Computed values

- two-atom system of uncharged Pd and Cd in free space, lowest electronic state found, head-on collision, by centre-of-mass energy: scalar-relativistic ωB97M-V (remark: not checked against measurements) classical turning point at 1000 eV 0.705 Å, classical turning point at 3000 eV 0.509 Å
- an isolated pair of neutral Cs and Hf atoms, lowest electronic state found, head-on collision, by centre-of-mass energy: scalar-relativistic Hartree-Fock (remark: not checked against measurements; lacks spin-orbit coupling, which matters here) classical turning point at 1 eV 2.791 Å, classical turning point at 3 eV 2.393 Å, classical turning point at 10 eV 1.997 Å, classical turning point at 30 eV 1.654 Å, classical turning point at 100 eV 1.304 Å
- two-atom system of uncharged Mg and Cr in free space, lowest electronic state found, head-on collision, by centre-of-mass energy: scalar-relativistic PBE0 (remark: not checked against measurements) classical turning point at 1000 eV 0.4222 Å, classical turning point at 3000 eV 0.2726 Å
- two-atom system of uncharged B and Bi in free space, lowest electronic state found, head-on collision, by centre-of-mass energy: scalar-relativistic PBE0 (remark: not checked against measurements) classical turning point at 300 eV 0.657 Å, classical turning point at 1000 eV 0.4423 Å, classical turning point at 3000 eV 0.2881 Å
- two-atom system of uncharged He and Ga in free space, lowest electronic state found, head-on collision, by centre-of-mass energy: scalar-relativistic LDA (remark: not checked against measurements) classical turning point at 1000 eV 0.2272 Å, classical turning point at 3000 eV 0.128 Å
- two-atom system of uncharged Ne and Bi in free space, lowest electronic state found, head-on collision, by centre-of-mass energy: scalar-relativistic PBE0 (remark: not checked against measurements; lacks spin-orbit coupling, which matters here) classical turning point at 1 eV 2.341 Å, classical turning point at 3 eV 1.978 Å, classical turning point at 10 eV 1.576 Å, classical turning point at 30 eV 1.299 Å, classical turning point at 100 eV 1.024 Å
- an isolated pair of neutral Ar and Sn atoms, lowest electronic state found, head-on collision, by centre-of-mass energy: scalar-relativistic ωB97M-V (remark: not checked against measurements) classical turning point at 1 eV 2.334 Å, classical turning point at 3 eV 2.052 Å, classical turning point at 10 eV 1.731 Å, classical turning point at 30 eV 1.438 Å, classical turning point at 100 eV 1.111 Å, classical turning point at 300 eV 0.834 Å
- an isolated pair of neutral Be and Br atoms, lowest electronic state found, head-on collision, by centre-of-mass energy: scalar-relativistic LDA (remark: not checked against measurements) classical turning point at 1000 eV 0.3254 Å, classical turning point at 3000 eV 0.1928 Å
- two-atom system of uncharged Na and Xe in free space, lowest electronic state found, head-on collision, by centre-of-mass energy: scalar-relativistic MP2 (remark: not checked against measurements; the basis may hold a barely bound electron too tightly) classical turning point at 3000 eV 0.350 Å
- an isolated pair of neutral Cl and Ni atoms, lowest electronic state found, head-on collision, by centre-of-mass energy: scalar-relativistic ωB97M-V (remark: not checked against measurements) classical turning point at 1000 eV 0.4842 Å, classical turning point at 3000 eV 0.3245 Å
- an isolated pair of neutral C and Kr atoms, lowest electronic state found, head-on collision, by centre-of-mass energy: scalar-relativistic LDA (remark: not checked against measurements) classical turning point at 1000 eV 0.3854 Å, classical turning point at 3000 eV 0.2375 Å
- two-atom system of uncharged Li and Zn in free space, lowest electronic state found, head-on collision, by centre-of-mass energy: scalar-relativistic PBE0 (remark: not checked against measurements) classical turning point at 1 eV 1.935 Å, classical turning point at 3 eV 1.588 Å, classical turning point at 10 eV 1.190 Å, classical turning point at 30 eV 0.889 Å, classical turning point at 100 eV 0.636 Å, classical turning point at 300 eV 0.4327 Å
- an isolated pair of neutral Li and Xe atoms, lowest electronic state found, head-on collision, by centre-of-mass energy: scalar-relativistic Hartree-Fock (remark: not checked against measurements) classical turning point at 1 eV 2.229 Å, classical turning point at 3 eV 1.865 Å, classical turning point at 10 eV 1.496 Å, classical turning point at 30 eV 1.148 Å, classical turning point at 100 eV 0.800 Å, classical turning point at 300 eV 0.558 Å
- two-atom system of uncharged Li and W in free space, lowest electronic state found, head-on collision, by centre-of-mass energy: scalar-relativistic PBE0 (remark: not checked against measurements; lacks spin-orbit coupling, which matters here) classical turning point at 1 eV 1.808 Å, classical turning point at 3 eV 1.615 Å, classical turning point at 10 eV 1.260 Å, classical turning point at 30 eV 0.999 Å, classical turning point at 100 eV 0.742 Å
- two-atom system of uncharged Cr and Hf in free space, lowest electronic state found, head-on collision, by centre-of-mass energy: scalar-relativistic r2SCAN (remark: not checked against measurements; lacks spin-orbit coupling, which matters here) classical turning point at 1 eV 1.711 Å, classical turning point at 3 eV 1.613 Å, classical turning point at 10 eV 1.448 Å, classical turning point at 30 eV 1.260 Å, classical turning point at 100 eV 1.034 Å
- an isolated pair of neutral He and As atoms, lowest electronic state found, head-on collision, by centre-of-mass energy: scalar-relativistic MP2 (remark: not checked against measurements) classical turning point at 1000 eV 0.2316 Å, classical turning point at 3000 eV 0.1319 Å